Computed values

Crystal & Case & Theory & H···S separation in the product after cleavage of this bond [Å] & H-S Mayer BO (cleaved bond, product) & Interatomic distance R(H-N) of the newly created bond in the product [Å] & H–N Mayer bond order in the product (new bond) & Interatomic distance R(Si-S) of the newly created bond in the product [Å] & Si–S Mayer bond order in the product (new bond) \\
\hline
gas-phase reaction CH3CH2SH + cyclo[NHSiH2NHSiH2] → CH3CH2SSiH2NHSiH2NH2 & second reactant: a molecular model of a silazane ring of two Si; surface modeled: silicon nitride & ωB97X-D3(BJ) & 3.37 & 0.00 & 1.01 & 0.95 & 2.12 & 1.13 \\